Computed values

1. *CH3CH2C → *CH3CHC + *H on Al3Ti(110) (Al-terminated): r²SCAN+rVV10//rev-vdW-DF2 (remark: the same calculation in rev-vdW-DF2 missed its lab check) activation barrier relative to the adsorbed reactant 0.57 eV
2. reaction Hf(N(CH3)2)* → Hf* + N(CH3)2* on Si-terminated HfSi(210) (axes b < c < a): rev-vdW-DF2 (remark: this method missed its lab check) activation barrier relative to the adsorbed reactant 1.55 eV
3. reaction RuO(EtCp)* → Ru(EtCp)* + O* on Ru(10-15): rev-vdW-DF2 (remark: this method missed its lab check) activation barrier relative to the adsorbed reactant 0.49 eV
4. Cl-transfer step from adsorbed SiH2Cl to the Rh(211) surface, SiH2Cl* → SiH2* + Cl*: rev-vdW-DF2 (remark: this method missed its lab check; a bond is so stretched that an adsorbate may be little more than its pieces) activation barrier relative to the adsorbed reactant 0.04 eV
5. reaction Ni(tmeda)(CH3)Cl* → Ni(tmeda)Cl* + CH3* on Al/Ni-terminated NiAl(110), tmeda: tetramethylethylenediamine: r²SCAN+rVV10//rev-vdW-DF2 (remark: the same calculation in rev-vdW-DF2 missed its lab check; a bond is so stretched that an adsorbate may be little more than its pieces; the saddle has no imaginary mode on a rigid slab) activation barrier relative to the adsorbed reactant 0.17 eV
6. reaction Ta((CH3)3CN)(CH3NCH2)(N(CH3)2)2* → Ta((CH3)3CN)(N(CH3)2)2* + CH3NCH2* on Al-terminated Al3Ta(110): r²SCAN+rVV10//rev-vdW-DF2 (remark: the same calculation in rev-vdW-DF2 missed its lab check; the saddle has no imaginary mode on a rigid slab) activation barrier relative to the adsorbed reactant 1.27 eV
7. surface reaction Al(C2H5)3(a) → Al(C2H5)2(a) + C2H5(a) over Al-terminated TiAl(110) (γ phase): RPBE//rev-vdW-DF2 (remark: it probably has a faster way to split; a reactant or product has no intact minimum; the reactant is unbound in this method, so this means little) activation barrier relative to the adsorbed reactant 0.01 eV
8. surface reaction AlH(N(CH3)3)(ads) → AlH(ads) + N(CH3)3(ads) on Co(0001): rev-vdW-DF2 (remark: this method missed its lab check) activation barrier relative to the adsorbed reactant 0.84 eV
9. Ta(NH3)F3* → Ta(NH2)(HF)F2* on the N-terminated ε-TaN(10-11) surface: rev-vdW-DF2 (remark: this method missed its lab check; the saddle has no imaginary mode on a rigid slab; a lower path, on which other bonds change too, may exist) activation barrier relative to the adsorbed reactant 1.98 eV
10. the reaction CpH* → (Cp)* + H* on Si-terminated PtSi(011) (axes b < a < c): RPBE//rev-vdW-DF2 (remark: a much lower path may exist) activation barrier relative to the adsorbed reactant 1.39 eV, Ea,app (from the gas-phase reactant) 0.21 eV
11. MoSi2(10-11) surface reaction SiClOH* → SiOH* + Cl* (hexagonal crystal structure, Si-terminated slab): RPBE//rev-vdW-DF2 activation barrier relative to the adsorbed reactant 0.36 eV
12. MoO2(CH3)Br* dissociation into MoO2Br* and CH3* on Mo(111): rev-vdW-DF2 (remark: this method missed its lab check) activation barrier relative to the adsorbed reactant 0.04 eV
13. the reaction SiFCH3* → SiCH3* + F* on Si-terminated MnP-type RhSi(011) (axes b < a < c): RPBE//rev-vdW-DF2 activation barrier relative to the adsorbed reactant 0.37 eV
14. *SiI3OH → *SiI2OH + *I on Mo3Si(110) (Si-terminated): rev-vdW-DF2 (remark: this method missed its lab check; the barrier may be too low, as DFT didn't follow the whole path) activation barrier relative to the adsorbed reactant 0.39 eV, Ea,app (from the gas-phase reactant) -1.96 eV
15. the reaction CHNH* → HCN* + H* on Al/Sc-terminated Al3Sc(111): rev-vdW-DF2 (remark: this method missed its lab check) activation barrier relative to the adsorbed reactant 1.20 eV
16. the reaction Co(iPr-amd)2* → Co(CH3CH(CH2)NC(CH3)NCH(CH3)CH3)(iPr-amd)* + H* on Co/Si-terminated CoSi(100), iPr-amd: N,N'-diisopropylacetamidinate: RPBE//rev-vdW-DF2 (remark: close to its periodic image, so may depend on the cell's size; may be bound too weakly, as this method favours another spin; the barrier may be too low, as DFT didn't follow the whole path) activation barrier relative to the adsorbed reactant 0.63 eV
17. the reaction Al(C2H5)2(hfac)* → Al(C2H5)(hfac)* + C2H5* on Al-terminated θ-CuAl2(001), hfac: hexafluoroacetylacetonate: rev-vdW-DF2 (remark: this method missed its lab check; the barrier may be too low, as DFT didn't follow the whole path) activation barrier relative to the adsorbed reactant 0.47 eV, Ea,app (from the gas-phase reactant) -2.08 eV
18. AlH(N(CH3)2)* → AlH* + N(CH3)2* on Al/Rh-terminated RhAl(110): optB88-vdW//rev-vdW-DF2 (remark: the same calculation in rev-vdW-DF2 missed its lab check) activation barrier relative to the adsorbed reactant 0.90 eV
19. the reaction CNH* → NH* + C* on Hf/N-terminated HfN(100): rev-vdW-DF2 (remark: this method missed its lab check; the program warned about an electronic state; the barrier may be too low, as DFT didn't follow the whole path) activation barrier relative to the adsorbed reactant 1.34 eV
20. reaction Ru(dmbd)(CO)* → Ru(CO)* + dmbd* on Al-terminated RuAl(100), dmbd: 2,3-dimethylbutadiene: r²SCAN+rVV10//rev-vdW-DF2 (remark: the same calculation in rev-vdW-DF2 missed its lab check; a much lower path may exist; only an estimate, as no saddle converged) activation barrier relative to the adsorbed reactant 1.85 eV
21. H-transfer step from adsorbed CH2CCH to the Cu(111) surface, CH2CCH* → CHCCH* + H*: r²SCAN+rVV10//rev-vdW-DF2 (remark: the same calculation in rev-vdW-DF2 missed its lab check) activation barrier relative to the adsorbed reactant 1.34 eV
22. NH3(ads) → NH2(ads) + H(ads) on Ni-terminated δ-Ni2Si(100) (axes b < a < c): RPBE//rev-vdW-DF2 activation barrier relative to the adsorbed reactant 1.66 eV, Ea,app (from the gas-phase reactant) 0.83 eV
23. reaction HiPr-amd* → iPr-amd* + H* on Si-terminated NiSi2(111), HiPr-amd: N,N'-diisopropylacetamidine, iPr-amd: N,N'-diisopropylacetamidinate: r²SCAN+rVV10//rev-vdW-DF2 (remark: the same calculation in rev-vdW-DF2 missed its lab check) activation barrier relative to the adsorbed reactant 0.82 eV, Ea,app (from the gas-phase reactant) -0.77 eV
24. C2H4(ads) → 2 CH2(ads) on CoAl(110) with Al/Co termination: r²SCAN+rVV10//rev-vdW-DF2 (remark: the same calculation in rev-vdW-DF2 missed its lab check; the energy of spin polarization is rev-vdW-DF2's; the program warned about an electronic state; the slab's lower magnetic state isn't used) activation barrier relative to the adsorbed reactant 1.37 eV, Ea,app (from the gas-phase reactant) -0.31 eV
25. elementary step SiI2CH3(ad) → CH3(ad) + SiI2(ad) on TiSi(210) terminated by Si atoms (axis order b < c < a): r²SCAN+rVV10//rev-vdW-DF2 (remark: the same calculation in rev-vdW-DF2 missed its lab check; further bonds break past the saddle) activation barrier relative to the adsorbed reactant 2.04 eV
26. TiSi2(111) surface reaction SiH2Cl2* → SiH2Cl* + Cl* (C54 structure, Si-terminated slab, 8.8 at./nm² of preadsorbed Br), simulation cell of 1.36 nm² in the surface plane: RPBE//rev-vdW-DF2 (remark: the surface itself rearranges; the layer rearranges into a lower form than its reference; the layer has a lower arrangement that the search missed; counts from the reactant's rearranged layer; the top may be too high, as its layer is in a higher form than the reactant's; the search may have missed a lower arrangement of the layer; may include a further rebuilding of the surface; the layer is metastable; only an estimate, as no saddle converged; the reactant is unbound in this method, so this means little) activation barrier relative to the adsorbed reactant 3.99 eV
27. Br-transfer step from adsorbed W(C2H4)Br to the W(110) surface, W(C2H4)Br* → W(C2H4)* + Br*: optB88-vdW//rev-vdW-DF2 (remark: the same calculation in rev-vdW-DF2 missed its lab check) activation barrier relative to the adsorbed reactant 0.50 eV
28. H-transfer step from adsorbed CH2C(O)CCO to the Ir(211) surface, CH2C(O)CCO* → CHC(O)CCO* + H*: optB88-vdW//rev-vdW-DF2 (remark: the same calculation in rev-vdW-DF2 missed its lab check) activation barrier relative to the adsorbed reactant 0.67 eV
29. the reaction CH2CH* → C2H2* + H* on Ni(111): optB88-vdW//rev-vdW-DF2 (remark: the same calculation in rev-vdW-DF2 missed its lab check) activation barrier relative to the adsorbed reactant 0.34 eV
30. dissociation of adsorbed Ti(NH3)Br into adsorbed Ti(NH3) and Br on the N/Ti-terminated TiN(100) surface: rev-vdW-DF2 (remark: this method missed its lab check; the top lies below the separated reactants or products) activation barrier relative to the adsorbed reactant 0.79 eV